Calculated properties

| Formula | Symmetry | Theory | Lowest q = 0 optical phonon frequency ν_opt (minus sign if imaginary) [cm^-1] | Mean electronic dielectric constant ε∞ | n_avg (long-wavelength limit, mean over directions) |
|---|---|---|---|---|---|
| magnesium cadmium zinc sulfide (MgCdZn2S4) | Cm, no. 8 | PBEsol | 50.39 | 5.548 | 2.355 |